DFT results

crystal; symmetry; case; functional; formation energy [eV per atom]
zinc bismuth selenide (ZnBi2Se4); R-3m; two-dimensional crystal, layer number N = 1; PET-OMAD-S+D3(BJ) (machine-learned potential); -0.31